Calculated properties

According to HSE06@PBE, ordered InTe0.5Se0.25S0.25 [P3m1, no. 156] (under biaxial strain of +0.75% in the (0001) plane) has a theoretical VBM–CBM gap of 0.56 eV.
According to WC, half-Heusler IrMnSb [F-43m, no. 216] (under biaxial strain of +0.75% in the (111) plane) has a theoretical VBM–CBM gap of 0.00 eV.
At the PBEsol level, ordered In0.5Ga0.5P [P-4m2, no. 115] (constrained to the InGaAs2 lattice) shows a theoretical VBM–CBM gap of 0.23 eV. When In0.5Ga0.5P (phase not stated) is measured, the band gap is 1.83 eV (p-type layer in tandem cell).
According to PBE, HfCu [Pm-3m, no. 221] has a theoretical VBM–CBM gap of 0.00 eV.
At the RPBE level, TaV2 [Fd-3m, no. 227] (constrained to the ZrV2 lattice) shows a theoretical VBM–CBM gap of 0.00 eV. Experimentally, unstrained TaV2 (C-15, Fd-3m) has a band gap of 0 eV (a metal, no gap).
At the PBE level, In2GaAl3N6 [Cm, no. 8] ((001) biaxial strain, ε_∥ = -3.6%, ε_⊥ = 0) shows a theoretical VBM–CBM gap of 1.68 eV.
At the HSE06@PBE level, Mg2Si [Fm-3m] shows a theoretical VBM–CBM gap of 0.60 eV. Measurements on Mg2Si (Fm-3m) find a band gap of 0.78 eV (anti-fluorite).
According to PW91, beta-silicon nitride (under biaxial strain of +2% in the (10-10) plane) has a theoretical VBM–CBM gap of 3.72 eV. Experimentally, unstrained Si3N4 (amorphous) has a band gap of 5.0 eV (298 K).